| crystal | space group | system | method | remark | result |
|---|---|---|---|---|---|
| β-silicon nitride | - | oxygen–magnesium defect pair (Oᵢ–Mg_Si), charge -1, spin 1/2, about Cs symmetry, nucleus: Si with 4 N at 1.72 to 1.75 Å, 2.76 Å from the atom with the most spin | r2SCAN on HSE06 geometries | the isotropic part lacks core polarization | isotropic hyperfine interaction with the ²⁹Si nucleus 1.45 MHz; anisotropic ²⁹Si hyperfine constant b (A∥ = a + 2b) -0.51 MHz |
| an O vacancy in amorphous In-Ga-Zn oxide (In:Ga:Zn = 5:1:6) | - | 162-atom sample no. 7 | HISS + transition-state theory with r2SCAN prefactors | a learned potential made the glass; not checked against measurements; corrected for the glass's own relaxation | log10 of the defect diffusion coefficient in cm²/s for charge state +2 at 100 °C -22.9; log10 of the defect diffusion coefficient in cm²/s for charge state +2 at 200 °C -18.2; log10 of the defect diffusion coefficient in cm²/s for charge state +2 at 300 °C -15.0; log10 of the defect diffusion coefficient in cm²/s for charge state +2 at 400 °C -12.9 |
| one V atom on substrate-free monolayer 1H-MoTe₂ with one vacant Mo site | - | relaxed adsorption geometry | r2SCAN+rVV10 | - | QTAIM charge of V 0.95 e; m_Hirshfeld(V) 2.95 Bohr magnetons; total magnetic moment 5 Bohr magnetons; shortest V-Te distance 2.60 Å |
| loss of one H atom from adsorbed SiH₄ to the Mo(321) surface, leaving SiH₃* and H*, at an iodine precoverage of 6.3 atoms per nm² | - | A = 1.11 nm² | rev-vdW-DF2 | - | d(Si–H) at the transition state for the bond being cleaved 1.86 Å; TS imaginary mode frequency with a frozen slab (absolute value) 374 1/cm; net adsorbate charge at the transition state from Bader analysis -0.66 e |
| amorphous multicomponent oxide with In, Ga and Zn cations in a mole ratio of 1:2:1 | - | O atom (bonded to 2 Ga and 1 Zn; 3.42 Å from the defect) at interstitial H (charge +1; as a hydroxyl; nearest metals Ga at 2.4 Å, Zn at 2.6 Å, Ga at 2.7 Å, Ga at 3.3 Å and In at 3.4 Å) | LAK on r2SCAN geometries | such values missed their lab check; a learned potential made the glass | ¹⁷O quadrupolar coupling constant C_Q 4.41 MHz |
| silicon loss from adsorbed SiCH₃ (SiCH₃* → CH₃* + Si*) on the Co/Si-terminated CoSi₂(110) slab | - | - | rev-vdW-DF2 | - | d(C–Si) at the transition state for the bond being cleaved 2.80 Å; TS imaginary mode frequency with a frozen slab (absolute value) 49 1/cm; net adsorbate charge at the transition state from Bader analysis -0.03 e; ZPE correction to the forward barrier -0.04 eV |
| α-cristobalite SiO₂(101) slab terminated by 4.9 single Si–OH groups per nm² of surface | - | etch step H(g) → H (on the site's own Si), with the surface's Si-C parted (the first reaction of H• near the Si-O back bond of (*CH2)2(*O)SiF; CH2 in place of two of the site's O neighbours), in-plane cell area of 1.63 nm² | RPBE//r2SCAN+rVV10 | not checked against measurements | adsorption energy of the pre-reaction complex (negative if exothermic) -0.02 eV; product energy relative to the separated reactants 0.39 eV |
| bare tetragonal SrTiO3(001), SrO-ended | - | ordered monolayer of the amine C10H6F17N (R-NH2 → RNH2*, R = 1H,1H,2H,2H-perfluorodecyl) | r2SCAN+rVV10 on rev-vdW-DF2 geometries | not checked against measurements; a small difference, which magnifies errors | ΔE per added molecule (1.65 → 2.20 molecules/nm², ΔE < 0 favorable) -1.3 eV; ΔE per added molecule (2.20 → 3.30 molecules/nm², ΔE < 0 favorable) -1.4 eV |
| polar orthorhombic hafnium oxide | Pca2₁ | yttrium–lanthanum defect pair (Y_Hf–La_Hf), charge -1, spin 1/2, about C1 symmetry, nucleus: O with 3 Hf at 2.11 to 2.24 Å and 1 La at 2.43 Å, 4.59 Å from the atom with the most spin | HSE06 | this charge is never the stable one; the electron may be partly the host's own | ¹⁷O hyperfine coupling (Axx + Ayy + Azz)/3 -3.49 MHz; axial component of the ¹⁷O hyperfine tensor, (A∥ − A_iso)/2 -2.60 MHz; e²qQ/h for ¹⁷O -1.61 MHz; electric field gradient asymmetry parameter 0.87; atomic spin population (Voronoi partitioning) 0.014 electrons; s-projected spin magnetization within the atom's PAW sphere 0.001 electrons |
| rutile (titanium dioxide) | - | gallium–aluminum defect pair (Ga_Ti–Al_Ti), charge -1, spin 1/2, about C1 symmetry, nucleus: Ti with 6 O at 1.88 to 2.01 Å, 4.52 Å from the atom with the most spin | DD-PBE0 on HSE06 geometries | this charge is never the stable one | A_iso(⁴⁷Ti) -0.23 MHz; ⁴⁷Ti anisotropic hyperfine coupling b (A∥ = a + 2b) -0.18 MHz; nuclear quadrupole coupling constant CQ of ⁴⁷Ti -20.3 MHz; atomic spin population (Voronoi partitioning) 0.000 electrons |
| a-InGaO (In:Ga = 2:1) | - | In atom (with a share of the trapped electrons; neighbours O at 2.09, 2.13 and 2.23 Å; nearest metal In at 2.83 Å; 3.17 Å from the defect) at interstitial H (charge -1; as a hydroxyl; nearest metals In at 2.8 Å, In at 2.9 Å, Ga at 2.9 Å, In at 3.0 Å and In at 3.1 Å) | r2SCAN | a learned potential made the glass; metals trap two of the electrons, and in HSE06 such forms are almost never as stable as charge +1; includes a lasting rearrangement of the glass | s-electron gain inside the atomic sphere vs. the same atom with no defect 0.17 |
| amorphous In-Ga-Zn oxide (In:Ga:Zn = 4:1:1) | - | O atom (bonded to 2 In, 1 Ga and 1 Zn; 3.25 Å from the defect) at interstitial H (charge +1; as a hydroxyl; nearest metals In at 2.7 Å, Zn at 2.7 Å, Zn at 2.8 Å, In at 2.8 Å and In at 2.9 Å) | r2SCAN | not checked against measurements; a learned potential made the glass; without the cell's charged background, about 0.2 eV higher per unit of positive charge; with the core hole its sign may differ | ΔEB(O 1s, initial state) with respect to the pristine-film O average 0.30 eV; initial-state chemical shift of the O 1s XPS binding energy from the same atom's defect-free value 0.15 eV |
| gas-phase reaction Ta(CH₃O)₂(CH₃)Cl₂ + CH₃OH → Ta(CH₃O)₃Cl₂ + CH₄ | - | - | r2SCAN-D4//ωB97X-D3(BJ) | the same calculation in ωB97M-V missed its lab check on transition metals' reaction enthalpies | ΔH of reaction at 298 K -155.2 kJ mol⁻¹ |
| amorphous In-Zn oxide (In:Zn = 1:2) | - | O atom (bonded to 3 Zn; to 1 In and 3 Zn without the defect; 3.32 Å from the defect) at interstitial H (charge -1; as H on metal; nearest metals Zn at 1.6 Å, In at 1.9 Å, Zn at 2.1 Å, Zn at 2.6 Å and Zn at 3.2 Å) | r2SCAN | not checked against measurements; a learned potential made the glass; usually not the lowest form at this charge; without the cell's charged background, about 0.2 eV higher per unit of positive charge; with the core hole its sign may differ | ΔEB(O 1s, initial state) with respect to the pristine-film O average -0.48 eV; initial-state chemical shift of the O 1s XPS binding energy from the same atom's defect-free value -0.35 eV |
| reaction Al(acac)* → Al* + acac* on Al/Cu-terminated θ-CuAl2(101) | - | acac: acetylacetonate | harmonic transition-state theory on rev-vdW-DF2 | this method missed its lab check on barriers; DFT didn't follow the whole path | log10(k1/s⁻¹), forward step, T = 200 °C 5.9; log10(k1/s⁻¹), forward step, T = 300 °C 7.3; log10(k1/s⁻¹), forward step, T = 400 °C 8.3; common logarithm of the rate constant of the back reaction in s⁻¹ per site, at 300 °C and unit coverages 7.5 |
| ZrSiO4 | I41/amd | Y on Zr's site, charge +1, spin 1, about C1 symmetry, nucleus: O with 1 Si at 1.66 Å and 2 Zr at 2.13 to 2.81 Å, 5.08 Å from the atom with the most spin | HSE06 | - | ¹⁷O hyperfine coupling (Axx + Ayy + Azz)/3 -27.8 MHz; axial component of the ¹⁷O hyperfine tensor, (A∥ − A_iso)/2 -45.1 MHz; e²qQ/h for ¹⁷O -9.55 MHz; electric field gradient asymmetry parameter 0.77; atomic spin population (Voronoi partitioning) 0.560 electrons; s-projected spin magnetization within the atom's PAW sphere 0.011 electrons |